Calculated properties

formula; symmetry; system; method; result
CoIn4Ni8; C2/m; -; MACE-MPA-0 (machine-learned potential); lowest optical phonon at the zone centre (negative if imaginary) 55.75 cm⁻¹
Ru6PtNi2; P-3m1; -; PET-OMat-S (machine-learned potential); lowest optical phonon at the zone centre (negative if imaginary) 45.37 cm⁻¹
YNb2Al4; I4/mmm; -; MACE-MPA-0 (machine-learned potential); lowest optical phonon at the zone centre (negative if imaginary) 95.94 cm⁻¹
ordered Na0.75Li0.25S; Amm2, no. 38; -; DFT (PBEsol); lowest optical phonon at the zone centre (negative if imaginary) -42.60 cm⁻¹
CBrN; R3m, no. 160; -; DFT-LDA; lowest optical phonon at the zone centre (negative if imaginary) 143.4 cm⁻¹
ordered In0.8Ga0.2N; I4/m, no. 87; -; MACE-MPA-0 (machine-learned potential); lowest optical phonon at the zone centre (negative if imaginary) -149.9 cm⁻¹
Ag2Cu4Pt; Imm2, no. 44; -; PET-OMAD-S (machine-learned potential); lowest optical phonon at the zone centre (negative if imaginary) 52.20 cm⁻¹
NaAl2TaO6; R-3; -; MACE-MPA-0 (machine-learned potential); lowest optical phonon at the zone centre (negative if imaginary) 47.94 cm⁻¹
Cs4MgCdSn2; C2/m, no. 12; -; SOGGA; lowest optical phonon at the zone centre (negative if imaginary) 35.21 cm⁻¹
MgPbSeTe; Pmm2, no. 25; -; PET-MAD-S 1.6 (machine-learned potential); lowest optical phonon at the zone centre (negative if imaginary) 52.76 cm⁻¹
Zn3Se2Te; I-4m2; -; DFT (PBEsol); "lowest optical phonon at the zone centre (negative if imaginary) 54.56 cm⁻¹; onset of strong absorption (10 per μm) 2.495 eV; reflectance at 589 nm 28.10 %; refractive index at 589 nm 3.237; extinction coefficient at 589 nm 0.236; refractive index at 193 nm 1.785"
C10H4N2S2; P-1, no. 2; under an applied pressure of 2 GPa; PET-OMAD-S+D3(BJ) (machine-learned potential); lowest optical phonon at the zone centre (negative if imaginary) 74.63 cm⁻¹
Al2TeS; P4/mmm; -; DFT (r2SCAN); lowest optical phonon at the zone centre (negative if imaginary) -211.5 cm⁻¹
PbHg2ZnTe4; I-4, no. 82; -; MACE-MPA-0 (machine-learned potential); lowest optical phonon at the zone centre (negative if imaginary) 18.84 cm⁻¹
PdRu6; R-3m, no. 166; -; PET-OMAD-S (machine-learned potential); lowest optical phonon at the zone centre (negative if imaginary) 64.65 cm⁻¹
Zr6GeP2; P-62m, no. 189; -; SevenNet-0 (machine-learned potential); lowest optical phonon at the zone centre (negative if imaginary) 82.46 cm⁻¹